DFT results

crystal	space group	case	functional	result
MgSc2Al9 intermetallic	P4/mmm, no. 123	neutral Sc on the Mg site, 48 atoms/cell	HSE06 hybrid DFT	density of states N(E) averaged over approximately EF ± 0.4 eV 0.305 states/eV per atom
1T-TiSe2	P-3m1, no. 164	-	DFT (PBEsol)	density of states N(E) averaged over approximately EF ± 0.4 eV 0.360 states/eV per atom
covellite CuS	P63/mmc	-	AM05	density of states N(E) averaged over approximately EF ± 0.4 eV 0.337 states/eV per atom
AuCu4 intermetallic	C2/m, no. 12	neutral Au on the Cu site, 30 atoms/cell	r2SCAN meta-GGA	density of states N(E) averaged over approximately EF ± 0.4 eV 0.273 states/eV per atom
ordered WVS2.5Te1.5	Pm, no. 6	-	r2SCAN-L	density of states N(E) averaged over approximately EF ± 0.4 eV 0.535 states/eV per atom
HfPd2Au intermetallic	P4/mmm, no. 123	-	r2SCAN+SOC	density of states N(E) averaged over approximately EF ± 0.4 eV 0.324 states/eV per atom
CaRuBi2O8	P2/m	neutral Bi vacancy, 24-atom cell	HSE12+SOC	density of states N(E) averaged over approximately EF ± 0.4 eV 0.152 states/eV per atom
HfTi3N (hafnium titanium nitride)	Amm2, no. 38	-	DFT (PBEsol)	density of states N(E) averaged over approximately EF ± 0.4 eV 0.921 states/eV per atom; maximum zone-centre vibrational frequency of the computational cell 573.2 1/cm
Nb2CuZn3	P63/mmc	neutral Cu vacancy, 36-atom cell	r2SCAN+D3(BJ)	density of states N(E) averaged over approximately EF ± 0.4 eV 0.810 states/eV per atom
TiW2Al5 intermetallic	P4/mmm, no. 123	neutral Al on the W site (next to 12 Al), 32 atoms/cell	r2SCAN+SOC	density of states N(E) averaged over approximately EF ± 0.4 eV 0.475 states/eV per atom
ordered Hf1.5Zr0.5Rh	P4/mmm, no. 123	neutral Zr on the Hf site (13-fold site), 24 atoms/cell	HSE06 hybrid DFT	density of states N(E) averaged over approximately EF ± 0.4 eV 0.632 states/eV per atom
Ti3Ni intermetallic	Pm-3n, no. 223	Ni-site Co, site fraction 1/8	BEEF-vdW	density of states N(E) averaged over approximately EF ± 0.4 eV 1.417 states/eV per atom